First-principles data

## C2H5KN3O3PS2 (P-1)
r²SCAN+rVV10 results
modulus of elasticity in shear: 9.0 GPa
Young's modulus: 22.6 GPa
Poisson ratio: 0.26
density ρ: 1.92 g/cc
inverse volume compressibility: 13.9 GPa
universal elastic anisotropy index: 2.1

## MgTaPt6 (P4/mmm)
DFT-r2SCAN results
modulus of elasticity in shear: 104 GPa
Young's modulus: 272 GPa
Poisson ratio: 0.31
density ρ: 18.6 g/cc
inverse volume compressibility: 238 GPa
universal elastic anisotropy index: 0.34

## SrAg10Al2 (Fmmm, #69)
DFT-r2SCAN results
modulus of elasticity in shear: 25.7 GPa
Young's modulus: 70.1 GPa
Poisson ratio: 0.36
density ρ: 8.29 g/cc
inverse volume compressibility: 84.6 GPa
universal elastic anisotropy index: 0.96

## ScPt2Cu (P4/mmm, #123)
DFT-r2SCAN results
modulus of elasticity in shear: 77.8 GPa
Young's modulus: 205 GPa
Poisson ratio: 0.32
density ρ: 13.7 g/cc
inverse volume compressibility: 186 GPa
universal elastic anisotropy index: 0.30